{"compound": "ordered Sr₀.₅Ca₀.₅Si₂", "space_group": "I4̄m2", "system": "(100) face, d_slab = 6.5 Å", "method": "MACE-MPA-0 (machine-learned potential)", "surface energy σ [J m⁻²]": 0.8}
{"compound": "ordered Cd₀.₆₂₅Hg₀.₃₇₅Te", "space_group": "P4̄", "system": "neutral Cd vacancy (VCd) (site 2 of 4), 32 atoms per supercell, pure elements as reference", "method": "r2SCAN+rVV10", "energy of formation [eV]": 2.5}
{"compound": "Mg₂ZnO₃", "space_group": "Cmmm", "system": "(010) face, d_slab = 6.4 Å", "method": "r²SCAN", "surface energy σ [J m⁻²]": 1.0}
{"compound": "Sn2Ge4SeTe5", "space_group": "Pm", "method": "optB86b-vdW", "calculated energy of the lowest unoccupied state relative to the highest occupied state [eV]": 0.027}
{"compound": "Hf₃Cr₂FeAu₃Si₆", "space_group": "F222", "method": "PET-OMat-S (machine-learned potential)", "formation energy from the elements [eV per atom]": -0.3}
{"compound": "A-type La₂O₃", "method": "SevenNet-0 (machine-learned potential)", "formation energy from the elements [eV per atom]": -3.5, "experiment": "formation enthalpy = -430.5 kcal/mol (298 K)"}
{"compound": "RbLi₂InCl₆", "space_group": "R3̄", "system": "(112̄0) face, d_slab = 12.7 Å", "method": "vdW-DF-C09", "remark": "doubtful: it includes the strain energy of another functional's geometry", "surface energy σ [J m⁻²]": 0.4}
{"compound": "ordered Sc₀.₅Ga₀.₅N", "space_group": "P3m1", "system": "Si replacing Ga (SiGa), 1 in every 9 substituted", "method": "GGA-PBEsol", "energy of substitution [eV]": -0.2}
{"compound": "IrSn₂", "space_group": "Fm3̄m", "system": "(311) face, d_slab = 3.8 Å", "method": "WC", "E_vac − EF [eV]": 4.1}
{"compound": "Zr₂O", "system": "film with its surfaces parallel to the (010) planes, thickness of about 8 Å, with substitution of the outermost Zr by Ti", "method": "r²SCAN", "E_vac − EF [eV]": 3.4}
{"compound": "Cu", "space_group": "C2/m", "system": "substitutional Pd (PdCu) (site 1 of 2), 1 in every 27 substituted", "method": "r²SCAN", "unit-cell parameter a [Å]": 4.390, "cell parameter along the b axis [Å]": 2.536, "cell parameter along the c axis [Å]": 6.423, "avg. dopant–NN distance (12 neighbors) [Å]": 2.572, "per-atom volume change ΔV/V0 [%]": 1.386}
{"compound": "CaLaPd5As2", "space_group": "P4/mmm", "system": "neutral Pd vacancy (12-fold site), 36-atom cell, from the pure elements", "method": "MACE-MPA-0 (machine-learned potential)", "energy of formation [eV]": 0.6}
{"compound": "HfRh₂Ga", "space_group": "I4/mmm", "system": "Ni replacing Rh (NiRh), 1 in every 16 substituted", "method": "HSE", "DOS near EF (about ±0.4 eV) [states/eV per atom]": 0.245}
{"compound": "TaNbPd", "space_group": "P4/nmm", "system": "(100) face, d_slab = 4.9 Å", "method": "MACE-MPA-0 (machine-learned potential)", "surface energy σ [J m⁻²]": 2.4}
{"compound": "LaAlGe", "system": "(110) film, about 8 Å thick", "method": "vdW-DF-cx", "DOS near EF (about ±0.2 eV) [states/eV per atom]": 0.500}
{"compound": "ordered LiTe₀.₅S₁.₅", "space_group": "P2₁/c", "method": "MACE-MPA-0+D3(BJ) (machine-learned potential)", "formation energy from the elements [eV per atom]": -0.8}
{"compound": "ordered HfS₀.₂₅Se₁.₅Te₀.₂₅", "space_group": "Cm", "system": "neutral Hf vacancy (VHf) (next to 2 S, 2 Se and 2 Te), 36 atoms per supercell", "method": "rev-vdW-DF2", "calculated energy of the lowest unoccupied state relative to the highest occupied state [eV]": 0.000}
{"compound": "Sr₃Cu₂Ge₃", "space_group": "Cmcm", "method": "vdW-DF3-opt1", "DOS near EF (about ±0.4 eV) [states/eV per atom]": 0.517}
{"compound": "PdAu", "space_group": "Pmma", "system": "(100) face, d_slab = 11.7 Å", "method": "GGA-PBEsol", "DOS near EF (about ±0.2 eV) [states/eV per atom]": 0.851}
{"compound": "ordered NiTe₀.₅Se₁.₅", "system": "2D sheet", "method": "r²SCAN", "unit-cell parameter a [Å]": 7.106, "thickness between the outermost atoms [Å]": 3.020}
{"compound": "half-Heusler TiPtGe", "system": "Ni replacing Ti (NiTi), 1 in every 8 substituted", "method": "HSE", "remark": "doubtful", "calculated largest energy gap near the Fermi level [eV]": 0.392}
{"compound": "Rh₂BiPS₂", "space_group": "P2₁", "method": "HSE", "density [g/cm³]": 8.193, "mean NN distance [Å]": 2.330, "unit-cell parameter a [Å]": 5.876, "cell parameter along the b axis [Å]": 5.887, "cell parameter along the c axis [Å]": 5.980, "∠(a, c) of the conventional cell [°]": 92.17}
{"compound": "FePtPdCu", "space_group": "I4̄m2", "system": "Pb replacing Pd (PbPd), 1 in every 8 substituted", "method": "r2SCAN+rVV10", "remark": "doubtful", "total spin magnetic moment of the cell [Bohr magnetons]": 31.35}
{"compound": "Cu₃SbS₄", "space_group": "P4̄3m", "system": "As replacing S (AsS), x_As = 25%", "method": "sX-LDA", "DOS near EF (about ±0.4 eV) [states/eV per atom]": 0.350}